Calculated properties

At the r2SCAN+rVV10 level, wurtzite Al0.75Sc0.25N with Ga on 50% of the cation sites (stress-free, one quasi-random Ga24Sc12Al12N48 cell) shows an effective coordination number of N of 3.9 and a mean bond length of N of 1.960 Å. At the r2SCAN+rVV10 level, wurtzite GaN with 25% Ca and 25% Hf on the cation sublattice (σ = 0, single SQS configuration, Ga$_{24}$Ca$_{12}$Hf$_{12}$N$_{48}$) shows an effective coordination number of N of 3.4 and a mean bond length of N of 2.020 Å. According to r2SCAN+rVV10, zb-Al$_{0.75}$Sc$_{0.25}$N:La with La on 12.5% of cation sites (σ = 0, single SQS configuration, Al$_{30}$Sc$_{12}$La$_{6}$N$_{48}$) has an effective coordination number of N of 3.5 and a mean bond length of N of 1.967 Å. According to r2SCAN+rVV10, AlN:Mg,Ta (4.17 and 2.08 cat%, respectively), layered hexagonal structure with the layers fixed flat (σ = 0, single SQS configuration, Al$_{45}$Mg$_{2}$TaN$_{48}$) has an effective coordination number of N of 4.7 and a mean bond length of N of 1.952 Å. At the r2SCAN+rVV10 level, wurtzite GaN with 4.17% Mg and 4.17% Hf on the cation sublattice (σ = 0, single SQS configuration, Ga$_{44}$Mg$_{2}$Hf$_{2}$N$_{48}$) shows an effective coordination number of N of 4.0 and a mean bond length of N of 1.954 Å. According to r2SCAN+rVV10, wurtzite-type Al$_{0.75}$Sc$_{0.25}$N substituted with magnesium on 12.5% of the cation sites and compensating nitrogen vacancies on 4.17% of the nitrogen sites (σ = 0, single SQS configuration, Al$_{30}$Sc$_{12}$Mg$_{6}$N$_{46}$) has an effective coordination number of N of 3.8 and a mean bond length of N of 1.938 Å. At the r2SCAN+rVV10 level, Ca/Si co-doped rocksalt AlN with 4.17% Ca and 4.17% Si on the cation sites (σ = 0, single SQS configuration, Al$_{44}$Ca$_{2}$Si$_{2}$N$_{48}$) shows an effective coordination number of N of 5.8 and a mean bond length of N of 2.024 Å. At the r2SCAN+rVV10 level, sphalerite-type AlN with Ca and Ta occupying 33.3% and 16.7% of the cation sublattice, respectively (σ = 0, single SQS configuration, Al$_{24}$Ca$_{16}$Ta$_{8}$N$_{48}$) shows an effective coordination number of N of 3.0 and a mean bond length of N of 1.949 Å. At the r2SCAN+rVV10 level, wurtzite AlN with Mg on 8.33% of the cation sites and Si on 8.33% of the cation sites ((0001) film at -1% biaxial strain, one quasi-random Al40Mg4Si4N48 cell) shows an effective coordination number of N of 3.8 and a mean bond length of N of 1.871 Å. At the r2SCAN+rVV10 level, wurtzite GaN with 8.33% Be and 8.33% Sn on the cation sublattice (σ = 0, single SQS configuration, Ga$_{40}$Be$_{4}$Sn$_{4}$N$_{48}$) shows an effective coordination number of N of 3.9 and a mean bond length of N of 1.941 Å. According to r2SCAN+rVV10, wurtzite GaN with 6.25% Mg and 2.08% Mo on the cation sublattice (σ = 0, single SQS configuration, Ga$_{44}$Mg$_{3}$MoN$_{48}$) has an effective coordination number of N of 3.9 and a mean bond length of N of 1.948 Å. At the r2SCAN+rVV10 level, w-Ga$_{0.75}$Sc$_{0.25}$N:B with B at 4.17% of cation sites (σ = 0, single SQS configuration, Ga$_{34}$Sc$_{12}$B$_{2}$N$_{48}$) shows an effective coordination number of N of 3.7 and a mean bond length of N of 1.946 Å. According to r2SCAN+rVV10, Al$_{0.67}$Sc$_{0.33}$N in the NaCl (B1) structure containing 4.17% gadolinium on the metal sites (σ = 0, single SQS configuration, Al$_{30}$Sc$_{16}$Gd$_{2}$N$_{48}$) has an effective coordination number of N of 5.7 and a mean bond length of N of 2.115 Å. At the r2SCAN+rVV10 level, GaN:Zn,Hf (4.17 and 4.17 cat%, respectively), layered hexagonal structure with the layers fixed flat (σ = 0, single SQS configuration, Ga$_{44}$Zn$_{2}$Hf$_{2}$N$_{48}$) shows an effective coordination number of N of 3.5 and a mean bond length of N of 1.948 Å. At the r2SCAN+rVV10 level, wurtzite AlN with 25% Mg and 12.5% Ta on the cation sublattice (σ = 0, single SQS configuration, Al$_{30}$Mg$_{12}$Ta$_{6}$N$_{48}$) shows an effective coordination number of N of 3.8 and a mean bond length of N of 1.932 Å. At the r2SCAN+rVV10 level, wurtzite Ga0.75Sc0.25N with La on 2.08% of the cation sites (stress-free, one quasi-random Ga35Sc12LaN48 cell) shows an effective coordination number of N of 3.9 and a mean bond length of N of 1.983 Å. According to r2SCAN+rVV10, wurtzite AlN with 8.33% Ca and 8.33% Ti on the cation sublattice ((0001) film, -1% biaxial strain, one Al$_{40}$Ca$_{4}$Ti$_{4}$N$_{48}$ SQS) has an effective coordination number of N of 3.7 and a mean bond length of N of 1.896 Å. According to r2SCAN+rVV10, wurtzite AlN with 12.5% Mg and 4.17% W on the cation sublattice (σ = 0, single SQS configuration, Al$_{40}$Mg$_{6}$W$_{2}$N$_{48}$) has an effective coordination number of N of 3.8 and a mean bond length of N of 1.902 Å. According to r2SCAN+rVV10, Al$_{0.83}$Sc$_{0.17}$N:Lu (2.08 cat%), layered hexagonal structure with the layers fixed flat (σ = 0, single SQS configuration, Al$_{39}$Sc$_{8}$LuN$_{48}$) has an effective coordination number of N of 4.6 and a mean bond length of N of 1.985 Å. According to r2SCAN+rVV10, Ca/V co-doped rocksalt AlN with 16.7% Ca and 8.33% V on the cation sites (σ = 0, single SQS configuration, Al$_{36}$Ca$_{8}$V$_{4}$N$_{48}$) has an effective coordination number of N of 4.9 and a mean bond length of N of 2.033 Å. According to r2SCAN+rVV10, Ga$_{0.75}$Sc$_{0.25}$N in the NaCl (B1) structure containing 4.17% gadolinium on the metal sites (σ = 0, single SQS configuration, Ga$_{34}$Sc$_{12}$Gd$_{2}$N$_{48}$) has an effective coordination number of N of 5.8 and a mean bond length of N of 2.155 Å. At the r2SCAN+rVV10 level, sphalerite-type AlN with Ca and Zr occupying 25% and 25% of the cation sublattice, respectively (σ = 0, single SQS configuration, Al$_{24}$Ca$_{12}$Zr$_{12}$N$_{48}$) shows an effective coordination number of N of 3.3 and a mean bond length of N of 1.987 Å. According to r2SCAN+rVV10, layered h-Al$_{0.75}$Sc$_{0.25}$N (constrained flat) doped with 2.08 cat.% Mg and with O on 2.08% of the anion sites (σ = 0, single SQS configuration, Al$_{35}$Sc$_{12}$MgN$_{47}$O) has an effective coordination number of N of 4.6, a mean bond length of N of 1.996 Å, an effective coordination number of O of 4.4 and a mean bond length of O of 2.034 Å. According to r2SCAN+rVV10, wurtzite AlN with 16.7% Mg and 16.7% Zr on the cation sublattice ((0001) film, +1% biaxial strain, one Al$_{32}$Mg$_{8}$Zr$_{8}$N$_{48}$ SQS) has an effective coordination number of N of 3.8 and a mean bond length of N of 1.951 Å.